Simulation summary

Q: What does GGA-PBE give for La2BiI in P63/mmc?
A: The net spin moment is 0.00 Bohr magnetons per atom.

Q: What does r²SCAN give for cubic InNi₄LuSi in F4̄3m?
A: The net spin moment is 0.00 Bohr magnetons per atom.